First-principles data

Within PBE, Li2NbBiO6 in R-3 (remark: without LO-TO splitting) is found to have an ω_max(Γ) of 721 cm^-1.